Calculated properties

a free-standing (101) film of 6 cation layers cut from tetragonal (P42/nmc) HfO2, indexed on a 3.6 × 3.6 × 5.2 Å cell, bare, doped with 1 Ba for Hf and 1 O vacancy per 45 Å² cell, dopants in the second cation layer by one-shot HSE06 on r2SCAN+rVV10 orbitals and geometries (remark: the same calculation in r2SCAN+rVV10 missed its lab check; the doped film is only metastable; includes the doped film's leaving its phase with the dopants in the middle) → segregation energy from the film's middle (negative if favorable) 0.109 eV per Ba